DFT results

* IrYGe2 [Immm]: r2SCAN meta-GGA net magnetic moment 0.00 μB per atom
* InMo3Te3 [P63/m]: r2SCAN+rVV10 net magnetic moment 0.00 μB per atom